{"compound": "tetragonal intermetallic MgNbCo₂", "space_group": "No. 123", "system": "in the unit cell of MgNbPt₂", "method": "HSEsol", "computed electronic band gap [eV]": 0.0}
{"compound": "cubic cesium rubidium telluride CsRbTe", "space_group": "No. 216", "method": "RS-DDH", "computed electronic band gap [eV]": 3.5}
{"compound": "orthorhombic intermetallic Pt₃Mg", "space_group": "No. 65", "method": "DFT (LDA)", "computed electronic band gap [eV]": 0.0}
{"compound": "tetragonal cesium sodium mercury selenide CsNaHgSe₂", "space_group": "No. 119", "system": "in the unit cell of CsNaHgTe₂", "method": "DD-RSH-CAM", "computed electronic band gap [eV]": 1.7}